Pb₂SeTe in P2/m, #10, (110) surface plane, thickness t = 11.5 Å by DFT (r2SCAN) -> E_vac − E_CBM 3.99 eV
CdLiCsO₂ in P1̄, #2 by DFT (r2SCAN) -> V/N 17.4 A^3/atom
YB in Cmcm, #63, neutral V_B center, 36-site supercell by DFT (r2SCAN) -> density of electronic states g(E) within roughly 0.4 eV on either side of the Fermi level 0.621 states/eV per atom
Sr₃Ba₁₂P₂Te₁₃ in Fmm2, #42, near configuration by vdW-DF2 (remark: doubtful: the moment doesn't fit the electron count, so bands are partly filled on this k-mesh) -> M_tot per cell 1.881 μB, largest on-site spin moment 0.314 μB
Fe2Al3 in I4/mmm, neutral Fe vacancy, 25-atom cell by DFT (r2SCAN) -> density of electronic states g(E) within roughly 0.4 eV on either side of the Fermi level 0.495 states/eV per atom, spin polarisation near the Fermi level -39.64 %, M_tot per cell 5.598 μB, largest on-site spin moment 1.570 μB
Pd₂₀Te₇ in R3̄, #148, Br_Te center (12-fold site), 1 out of 14 by DFT (PBEsol) -> cell length a 11.84 angstrom, c lattice constant 11.07 angstrom, ⟨d⟩ from the doped site to its 12 NNs 2.924 angstrom, change in average atomic volume -0.320 %
AgRbI₂ in I4̄m2, #119, (100) surface plane, thickness t = 6.7 Å by hybrid DFT (HSE06) (remark: doubtful: the cell's symmetry or starting geometry may have kept it from a lower structure) -> calculated energy gap 2.88 eV
Fe5Al6 in Immm, (001) surface, 11.8 Å film by DFT (PBEsol) -> ⟨dNN⟩ 2.420 angstrom, slab thickness between the outermost nuclei 10.09 angstrom, minimum distance between any two atoms 2.367 angstrom
Hf3Si in I4/mmm, neutral Hf vacancy (site 2 of 2), 36-atom cell, Hf-rich by revTPSS (remark: doubtful: it includes the strain energy of another functional's geometry) -> formation energy E_f 1.47 eV
In₃Hg₂ZnBa₆ in Immm, #71 by MACE-MPA-0 (machine-learned potential) -> K0 26 GPa
Ta2WB2 in P4/mbm by DFT (PBEsol) (remark: without LO-TO splitting) -> highest Γ-point phonon frequency 607 cm⁻¹
Mo2ReSSe5 in Cm, sheet, 2 layers by HSE06+D3(BJ) -> electron work function 3.99 eV
PbYb in P4/mmm, #123, (110) surface plane, thickness t = 7.5 Å by HISS -> calculated energy gap 0.00 eV
2H-NbS₂ in P6₃/mmc, #194, Br_S center, 25% Br-doped by PBEsol+DMFT -> largest lasting magnetic moment of any d shell in the paramagnetic regime 0.263 μB, largest instantaneous d-shell moment m_inst 1.695 μB
Ti₅Sb in Cmmm, #65, (010) surface plane, thickness t = 13.0 Å by DFT (PBEsol) -> electron work function 4.53 eV
Sr2Rh in Fm-3m by DFT (r2SCAN) -> V/N 32.2 A^3/atom
In₂NiTe₄ in I4̄, #82 by DFT (PBEsol) -> density of electronic states g(E) within roughly 0.4 eV on either side of the Fermi level 0.669 states/eV per atom
MgYSc2Zn4 in R-3m, (10-10) surface, 4.1 Å film by DFT (r2SCAN) -> calculated energy gap 0.00 eV
ilmenite-type MnNaCl₃, (101̄1) surface plane, thickness t = 10.8 Å by HSE03 (remark: doubtful: the result may have an error that comes from the set-up or the analysis) -> largest on-site spin moment 4.606 μB
GaIr₂W in P4/mmm, #123 by DFT (PBEsol) -> minimum optical phonon frequency ω_min at the Γ point (imaginary modes negative) 99.09 cm⁻¹
TiPdNi2Ge2 in P4mm, Ga substituting for Ge (next to 4 Ni, 4 Pd and 1 Ti), 1 in 8 by hybrid DFT (HSE06) (remark: doubtful: it includes the strain energy of another functional's geometry) -> substitution energy E_sub 0.01 eV
NdSb₂O₄I in P4/mmm, #123 by DFT (PBEsol) -> largest on-site spin moment 2.809 μB
RbSbF3Br in P-1, (010) surface, 20.4 Å film by hybrid DFT (HSE06) -> calculated smallest valence-to-conduction band gap at the same k-point 4.877 eV
Zr4FeCo in I422, neutral Zr vacancy, 24-atom cell, from the pure elements by BEEF-vdW (remark: doubtful: it includes the strain energy of another functional's geometry) -> formation energy E_f 2.83 eV